DFT results

At the r²SCAN with HSE06 band edges level, antisite copper on the yttrium sublattice (Cu_{Y}) in YCuSe2 (P2/m) (site 1a at 0 0 0, in the growth that favours it most) (remark: further charges may be stable) shows a formation energy in the 0 charge state with the Fermi level at the valence band maximum of 1.88 eV, a formation energy in the -1 charge state with the Fermi level at the valence band maximum of 1.97 eV and a formation energy in the -2 charge state with the Fermi level at the valence band maximum of 2.26 eV.
At the r²SCAN with HSE06 band edges level, O vacancy in SrCaO2 (I41/amd) (in the growth that favours it most) (remark: further charges may be stable) shows a formation energy in the +2 charge state with the Fermi level at the valence band maximum of -5.24 eV, a formation energy in the +1 charge state with the Fermi level at the valence band maximum of -2.91 eV and a formation energy in the 0 charge state with the Fermi level at the valence band maximum of 1.06 eV.